Computed values

## amorphous indium zinc oxide with an atomic In:Zn ratio of 2:1, O atom (bonded to 3 In and 1 Zn; 3.97 Å from the defect) at interstitial H (charge -1; as a hydroxyl; nearest metals In at 2.4 Å, In at 2.5 Å, Zn at 2.6 Å, In at 2.7 Å and In at 2.8 Å)
HSE06 on r2SCAN geometries results
remark: such values missed their lab check; a learned potential made the glass; it may ionize in a larger cell; metals trap two of the electrons, and in HSE06 such forms are almost never as stable as charge +1; includes a lasting rearrangement of the glass; the sign means little, as η is near 1
quadrupole coupling C_Q of ¹⁷O: -2.77 MHz

## nitrogen on the oxygen site near the interface of a-HfO2 on a-In2O3, 0.6 Å into the amorphous In2O3 from interface 1
HISS results
remark: one site in one model; the glass itself may hold the carrier; includes a wider rearrangement of the stack; a lower state of another sort isn't counted; the same calculation in HSE06 missed its lab check
transition level above valence band of amorphous In2O3 (+5/+2): 2.61 eV

## amorphous gallium zinc oxide with an atomic Ga:Zn ratio of 2:1, O atom (bonded to 2 Ga and 1 Zn at 1.85 to 1.91 Å), defect-free, quenched sample 6
HSE06 on r2SCAN geometries results
remark: such values missed their lab check; a learned potential made the glass
quadrupole coupling C_Q of ¹⁷O: 5.60 MHz

## reaction Ru(cymene)(chd)* → Ru(cyclo[C(CH(CH2)(CH3))CHCHC(CH3)CHCH])(chd)* + H* on Ru(10-15) precovered with 5.9 CO per nm², 1.69 nm² cell, chd: 1,3-cyclohexadiene, cymene: p-cymene
harmonic transition-state theory on r2SCAN+rVV10//rev-vdW-DF2 results
remark: the same calculation in rev-vdW-DF2 missed its lab check on clean surfaces' barriers; any barrier to entering the layer is left out; may be too fast, as any rise to the separated fragments isn't counted
log10 of the reaction probability per collision from the gas (300 °C, if the layer doesn't block it): 0.0

## clean wurtzite ZnO(10-10), ordered monolayer of the sulfonic acid C10H5F17O3S (R-SO3H → RSO3* + H*, R = 1H,1H,2H,2H-perfluorodecyl, H* on a surface anion), 1.99 molecules per nm², 1 per cell
rev-vdW-DF2 results
remark: this kind of calculation missed its lab check
monolayer thickness (from the uncoated surface's top atom to the molecules', not counting H): 9.9 Å

## HBr-treated Al2O3(1-102) (alpha phase, bare before treatment, 1.6 molecules adsorbed per nm²), 1.22 nm² cell
HSE06//r2SCAN+rVV10 results
shift of the vacuum level from the unmodified surface (against the potential deep in the slab): 1.03 eV

## Ti2CN (space group I41/amd, no. 141), cadmium-on-carbon substitution, an ordered alloy
PBEsol on r2SCAN geometries results
remark: not checked against measurements
solution energy (against bulk Cd and diamond): 7.24 eV

## amorphous InGaZnO4 with 6.9 OH per nm², band of the Ga-O stretch of OH bonded to Ga (the higher in wavenumber of 2 such; one mode per cell) at the reacting site before the step O-H* + SiMe3(NMe2) → O-SiMe3* + HNMe2, 1.2 nm² cell
r2SCAN+rVV10 results
remark: one small patch, and a learned potential made the glass
mean length of the stretching bonds: 1.789 Å
Cartesian force constant between the bond's two atoms (along the bond): 19.8 eV/Å²

## OH on anatase TiO2(001) after fluorination, bearing 4.7 terminal F per square nanometre, coverage 0.78 per nm², intact
r2SCAN+rVV10 results
remark: the real surface's reconstruction is left out
shortest bond from adsorbate O to surface Ti: 1.77 Å
shortest hydrogen bond (O-H···F, from the adsorbate's H to the acceptor): 2.10 Å
largest change in O-H bond length on adsorption: -0.003 Å

## a-InGaZnO (In:Ga:Zn = 3:1:1), Ga atom (neighbours O at 1.87, 1.96, 2.03 and 2.04 Å; H at 1.58 Å; nearest metal Zn at 2.93 Å; 1.58 Å from the defect) at an O vacancy holding two H (charge +2; as one H on metal and a hydroxyl; the missing O was bonded to 1 In and 2 Ga; nearest metals Ga at 1.9 Å, Ga at 2.2 Å, In at 2.8 Å, In at 3.4 Å and In at 3.5 Å)
HSE06 on r2SCAN geometries results
remark: such values missed their lab check; a learned potential made the glass
quadrupole coupling C_Q of ⁷¹Ga: -29.9 MHz
field-gradient asymmetry η: 0.38

## Al(CH3)Cl on Al-terminated Ni2Al3(10-11)
optB88-vdW//rev-vdW-DF2 results
remark: the same calculation in rev-vdW-DF2 missed its lab check
formation energy (against Al(s), CH4(g), HCl(g) and H2(g)): -1.86 eV

## gaseous OsO2F2, name: difluorodioxoosmium
binary-encounter-Bethe (BEB) theory on G0W0 levels//ωB97X-D3(BJ) results
remark: not checked against measurements
total electron-impact ionization cross section at 100 eV: 9.74 Å²
total electron-impact ionization cross section at 200 eV: 8.72 Å²
total electron-impact ionization cross section at 500 eV: 5.66 Å²
total electron-impact ionization cross section at 1000 eV: 3.57 Å²